* interstitial H near the interface of nitrided SiO2 on Si0.75Ge0.25(110) strained to Si, d = 5.1 Å from interface 2 into a-SiO2, bonding: 1 O (q = +1), 1 Si (q = -1): HISS (remark: one site in one model; its depth differs with its charge; the same calculation in HSE06 missed its lab check) thermodynamic charge transition level ε(+1/-1) referenced to the Si0.75Ge0.25 valence band maximum 0.72 eV